A defect pair of substitutional Cl on the O site and substitutional Mg on the Zr site in monoclinic ZrO2 (P2_1/c) (charge 0, spin 1/2, on the O site with 3 Zr at a mean 2.09 Å, about C1 symmetry, nucleus: Zr with 7 O at 2.09 to 2.21 Å and 1 Cl at 3.26 Å, 2.14 Å from the atom with the most spin) was studied in r2SCAN on HSE06 geometries (remark: this charge is never the stable one; the isotropic part is numerically unsure by about 3 MHz; the isotropic part lacks core polarization; in a test radical the isotropic part was over 25% off the all-electron value), where its isotropic hyperfine parameter a for zirconium-91 equals 10.3 MHz. Within r2SCAN on HSE06 geometries, C on O's site next to Si on Hf's site in HfZrO4 (Pc) (polar orthorhombic phase, Hf and Zr in alternate (001) planes, charge +1, spin 1/2, on the O site with 2 Hf and 1 Zr at a mean 2.11 Å, about C1 symmetry, nucleus: Zr with 7 O at 2.09 to 2.26 Å, 3.12 Å from the atom with the most spin) (remark: the isotropic part is numerically unsure by about 3 MHz; the isotropic part lacks core polarization; in a test radical the isotropic part was over 25% off the all-electron value) is found to have an isotropic hyperfine parameter a for zirconium-91 of -12.8 MHz.